According to DD-RSH-CAM, Cd2SnO4 in Pbam (+0.75% uniaxial strain along [001]) has a calculated smallest direct gap of 3.126 eV. According to HSE06, Cs2TlCl3 in Immm, orthorhombic (+0.75% biaxial strain in the (001) plane) has a calculated smallest direct gap of 5.138 eV, an energy relative to the unstrained cell of 0.327 meV/atom and a mean in-plane stress, positive in tension of 0.171 GPa. At the HSE06 level, HfZrPtS6 in Cm, monoclinic shows a calculated smallest direct gap of 1.929 eV. At the HSE06 level, ordered GaP0.8As0.2 in I-4, tetragonal shows a calculated smallest direct gap of 2.513 eV. Experimentally, GaP0.8As0.2 (alloy, F-43m) has a smallest direct gap of 2.44 eV (polycrystal, 1e+17 carriers per cm³, 300 K, electroreflectance).